DFT results

Q: What does r²SCAN give for a vacancy of Zr next to interstitial H in HfZrO4 (space group Pc) (polar orthorhombic phase, Hf and Zr in alternate (001) planes, charge -3, C1 symmetry, atom: the defect's H, with 1 O as neighbours)?
A: The d(H···O) to the closest acceptor that O–H points towards is 2.32 angstrom, the R(O···O) to the nearest acceptor faced by the O–H group is 2.75 angstrom and the donor–hydrogen–acceptor angle for O–H and the nearest acceptor it faces (O) is 106 degrees.

Q: What does r²SCAN give for a vacant Hf site neighboring a H interstitial defect in polar orthorhombic HfO2 (space group #29) (charge -3, C1 symmetry, atom: the defect's H, with 1 O as neighbours)?
A: The d(H···O) to the closest acceptor that O–H points towards is 2.32 angstrom, the R(O···O) to the nearest acceptor faced by the O–H group is 2.75 angstrom and the donor–hydrogen–acceptor angle for O–H and the nearest acceptor it faces (O) is 106 degrees.

Task: estimate the HSE06 at r²SCAN's lattice result for a N dopant on an O site neighboring a H interstitial defect in β-Ga2O3 (0 charge state, 3-fold coordinated O site, Cs symmetry).
Answer: H...O separation between the hydrogen of the defect and the closest acceptor it points towards 1.673 angstrom and bond length r(N–H) in the defect centre 1.026 angstrom